GGA-PBEsol gives a neutral Vac_Rb center (site 2 of 2) in Rb2O (rubidium monoxide) [R-3m, No. 166] (Rb-rich environment, 24 atoms per supercell) a formation energy E_f of 1.9 eV.
DD-RSH-CAM predicts that ClHSZr [R3m, No. 160] has a theoretical width of the largest electronic gap close to EF of 3.291 eV and a theoretical ε(lowest unoccupied) − ε(highest occupied) of 3.291 eV.
r²SCAN predicts that a Mn_Fe center in FeIrTi2 [P4/mmm, No. 123] (on 1 of 8 sublattice sites) has a density of states N(E) averaged over approximately EF ± 0.4 eV of 0.561 states/eV per atom, a spin polarization P close to the Fermi level of 29.18 %, a net magnetic moment of the simulation cell (spin only) of 4.874 μ_B and a maximum spin magnetic moment on a single atom of 1.854 μ_B.
HSE06 predicts that Ga12PtY4 [Im-3m, No. 229] has a density of states N(E) averaged over approximately EF ± 0.4 eV of 0.195 states/eV per atom.
GGA-PBEsol predicts that an orthorhombic FeLuO3(100) slab [Pnma, No. 62] (t_film = 8.3 Å) (remark: doubtful: the result may have an error that comes from the set-up or the analysis) has a maximum spin magnetic moment on a single atom of 2.884 μ_B.
mBEEF gives a Cl_O center in ILaNa2O6 [R-3, No. 148] (on 1 of 18 sublattice sites) a net magnetic moment of the simulation cell (spin only) of 1.002 μ_B and a maximum spin magnetic moment on a single atom of 0.194 μ_B.
MS1 predicts that an Ir3Mn(11-20) slab [P-6m2, No. 187] (t_film = 8.0 Å) (remark: doubtful: it includes the strain energy of another functional's geometry) has a γ_surf of 3.0 J/m^2.
LAK gives the (110) surface of K2LaO6At [Fm-3m] (9.2 Å film) (remark: doubtful: it includes the strain energy of another functional's geometry) a γ_surf of 1.1 J/m^2.